Simulation summary

α-cristobalite SiO2(101) with 4.9 single silanols per nm², reaction O-SiH2Me* + NH3 → O-SiHMe(NH2)* + H2 (co-reactant's ligand exchange; following O-H* + SiH3Me → O-SiH2Me* + H2; the grafted Si is bonded to one O of the surface), 1.63 nm² cell by r2SCAN+rVV10 => TS bond length of the new Si-N bond 1.87 Å, TS bond length of the new H-O bond 1.65 Å, H–H separation in the transition state (bond formed in the reaction) 1.02 Å, TS bond length of the scissile N-H bond 1.06 Å, TS bond length of the scissile O-H bond 1.20 Å, TS bond length of the scissile Si-H bond 2.00 Å